DFT results

Cs2IBr [Pmma] (4 + 4 superlattice) was studied in GGA-PBEsol, where its mass per unit volume equals 4.641 g/cc, its mean NN distance equals 3.723 Å, its lattice constant a equals 6.246 Å, its unit-cell parameter b equals 4.388 Å, its cell parameter along the c axis equals 24.68 Å and its average distance from I to its 8 nearest neighbors equals 3.858 Å.
Within r2SCAN meta-GGA, ZnPbHg2S2Te2 [P3m1] (1 + 1 superlattice) is found to have a mass per unit volume of 6.714 g/cc, a mean NN distance of 2.640 Å, a lattice constant a of 4.296 Å, a cell parameter along the c axis of 15.37 Å, an average Zn nearest-neighbor distance of 2.382 Å and an average Pb nearest-neighbor distance of 3.037 Å.
LiBiSn2O6 [R3] was studied in r2SCAN meta-GGA, where its mass per unit volume equals 7.261 g/cc, its mean NN distance equals 2.090 Å, its lattice constant a equals 5.572 Å, its cell parameter along the c axis equals 14.02 Å and its average distance from Sn to its 3 nearest neighbors equals 2.038 Å.
GdScO3 [P-3m1] (2 + 2 superlattice) was studied in GGA-PBE, where its mass per unit volume equals 6.487 g/cc, its mean NN distance equals 2.228 Å, its lattice constant a equals 3.587 Å, its cell parameter along the c axis equals 11.50 Å, its average distance from Gd to its 7 nearest neighbors equals 2.383 Å and its average distance from Sc to its 7 nearest neighbors equals 2.279 Å. In experiments on GdScO3 (perovskite, Pnma), the density is 6.638 g/cm³ (from unit-cell volume).
TaNb5C3N3 [P-62m] (2:2 superlattice) was studied in r2SCAN meta-GGA, where its mass per unit volume equals 9.167 g/cc, its mean NN distance equals 2.192 Å, its lattice constant a equals 5.255 Å, its cell parameter along the c axis equals 10.96 Å, its average distance from N to its 6 nearest neighbors equals 2.241 Å and its average distance from C to its 6 nearest neighbors equals 2.207 Å.
Within GGA-PBEsol, Be2Fe2CoNiSi2 [P-4m2] (1:1 superlattice) is found to have a mass per unit volume of 6.660 g/cc, a mean NN distance of 2.298 Å, a lattice constant a of 3.766 Å, a cell parameter along the c axis of 5.335 Å, an average distance from Co to its 8 nearest neighbors of 2.288 Å and an average distance from Ni to its 8 nearest neighbors of 2.327 Å.
Within GGA-PBEsol, MoWSi2C4 [P3m1] (2:2 superlattice) is found to have a mass per unit volume of 6.915 g/cc, a mean NN distance of 1.927 Å, a lattice constant a of 3.089 Å, a cell parameter along the c axis of 22.31 Å, an average distance from W to its 4 nearest neighbors of 2.048 Å and an average distance from Mo to its 4 nearest neighbors of 2.040 Å.
Within PBE+D3(BJ), SnGeSe4 [P-3m1] (2 + 2 superlattice) is found to have a mass per unit volume of 5.937 g/cc, a mean NN distance of 2.661 Å, a lattice constant a of 3.747 Å, a cell parameter along the c axis of 23.33 Å, an average distance from Sn to its 6 nearest neighbors of 2.707 Å and an average distance from Ge to its 6 nearest neighbors of 2.617 Å.
Hf2ZrCB2 [P3m1] was studied in GGA-PBEsol, where its mass per unit volume equals 9.972 g/cc, its mean NN distance equals 2.340 Å, its lattice constant a equals 3.345 Å, its cell parameter along the c axis equals 8.283 Å and its average distance from B to its 6 nearest neighbors equals 2.401 Å.
NaAgAuAs [Amm2] (1:1 superlattice) was studied in GGA-PBE, where its mass per unit volume equals 8.137 g/cc, its mean NN distance equals 2.695 Å, its lattice constant a equals 5.699 Å, its unit-cell parameter b equals 8.427 Å, its cell parameter along the c axis equals 6.846 Å and its average distance from Na to its 15 nearest neighbors equals 3.270 Å.
GaAlSb2 [Cm] was studied in GGA-PBEsol, where its mass per unit volume equals 4.878 g/cc, its mean NN distance equals 2.654 Å, its lattice constant a equals 14.40 Å, its unit-cell parameter b equals 4.345 Å, its cell parameter along the c axis equals 7.520 Å and its cell angle beta (conventional cell) equals 100.1 deg.
ThBi3 [Pm-3m] was studied in r2SCAN meta-GGA, where its mass per unit volume equals 11.73 g/cc, its mean NN distance equals 3.503 Å, its lattice constant a equals 4.954 Å and its average distance from Bi to its 12 nearest neighbors equals 3.503 Å.